DFT results

When a tantalum substitutional on titanium (Ta_Ti) in titanium disilicide (space group C2/c) (1/10 substitution) is calculated with DFT (PBEsol), the substitutional energy is 0.78 eV. When Ga3AlP3As (space group Pm) is calculated with DFT (PBEsol), the computed energy band gap is 1.14 eV.